At the rev-vdW-DF2 level, ordered Bi2S0.5Se0.5Te2 [Pm] (remark: doubtful: it includes the strain energy of another functional's geometry) shows a formation enthalpy of -0.27 eV per atom.
According to optB86b-vdW, B2NP [P-4m2] (P = 8 GPa) has an atomic volume of 8.5 Å³/atom.
At the DFT (r2SCAN) level, ordered In0.25Al0.75P0.5Sb0.5 [Cm] (ε_biax = -1% in the (001) plane) shows an elastic strain energy of 1.931 meV/atom and an average in-plane stress (σxx + σyy)/2 (tensile > 0) of -1.209 GPa.
According to EAM (force field), NiCuAg8 [Cmmm] (+3% biaxial (001) strain at constant perpendicular cell length) has a lowest Γ-point phonon frequency excluding acoustic modes (imaginary reported as negative) of 48.50 cm⁻¹.
According to SevenNet-0 (machine-learned potential), GaNi4Ti [Cmmm] (remark: without LO-TO splitting) has an ω_max(Γ) of 431 cm⁻¹.
At the HISS level, ScNb2Mg [P4/mmm] (remark: doubtful: the average over energy may be far from the value at the Fermi level itself, and can even change the other way) shows a N(E) within ~0.2 eV of EF of 0.771 states/eV per atom.
At the PET-OMat-S (machine-learned potential) level, Cd2SnCs2Te4 [C2/m] shows a lowest Γ-point phonon frequency excluding acoustic modes (imaginary reported as negative) of 23.74 cm⁻¹.
According to WC, Cr3N [P6_322] has a computed energy band gap of 0.00 eV.
According to DFT (r2SCAN), Co2LuGe2 [Fmmm] has an atomic volume of 15.0 Å³/atom.
At the hybrid DFT (HSE06) level, NiZn5O6 [C2/m] shows a lowest Γ-point phonon frequency excluding acoustic modes (imaginary reported as negative) of 138.3 cm⁻¹.
At the PET-OMAD-S (machine-learned potential) level, Li2Al [C2/m] shows a formation enthalpy of -0.09 eV per atom.
According to PET-MAD-S 1.6 (machine-learned potential), Ga2Ag2La [I4/mmm] has a second-order elastic constant C44 of 43.05 GPa, a Voigt-Reuss-Hill Poisson ratio ν_VRH of 0.335, a polycrystalline longitudinal sound velocity of 3.940 km s⁻¹, an isotropic aggregate VS of 1.964 km s⁻¹ and a ΘD (elastic) of 238.9 K.
According to PET-OMAD-S (machine-learned potential), ordered Ga0.5Al0.5P [R3m] has a bulk modulus K of 74 GPa.
According to PET-OMat-S (machine-learned potential), Au2Pd3Sr [P6/mmm] (remark: without LO-TO splitting) has an ω_max(Γ) of 213 cm⁻¹.
At the WC level, ordered Ba0.5Ca0.5 [P6_3/mmc] shows a N(E) within ~0.2 eV of EF of 1.225 states/eV per atom and an average band velocity magnitude at EF of 2.523 10⁵ m/s.
At the DFT (r2SCAN) level, ordered Hf0.5Ti0.5GeO4 [I-4] shows an orientationally averaged electronic relative permittivity εr,∞ of 5.166, a mean long-wavelength refractive index of 2.273 and a birefringence Δn (ne − no) of -0.092.
At the ωB97X level, lead diselenide [I4/mcm] shows a computed energy band gap of 4.23 eV.
According to DFT (LDA), CdPt5As [P4/mmm] has a formation enthalpy of -0.18 eV per atom.
According to BLYP, AlNiRuSc [F-43m] has a N(E) within ~0.2 eV of EF of 0.340 states/eV per atom and an average band velocity magnitude at EF of 3.404 10⁵ m/s.
According to DFT (PBEsol), Ga2ScZr6N3 [C2/m] has a bulk modulus K of 130 GPa.
According to DFT (LDA), MgCs2IBr3 [Immm] (remark: doubtful: it includes the strain energy of another functional's geometry) has a mixing energy relative to Cs2MgBr4 and Cs2MgI4 in the I4/mmm structure of 32.59 meV/atom.
At the DFT (LDA) level, Zn2MgAl2 [I4/mmm] shows a N(E) within ~0.2 eV of EF of 0.283 states/eV per atom.
According to DFT (PBEsol), La2CSe [P6_3/mmc] (remark: without LO-TO splitting) has an ω_max(Γ) of 439 cm⁻¹.
According to PBEsol+D3(BJ), Sr2NaO6I [R-3] has a formation enthalpy of -2.05 eV per atom.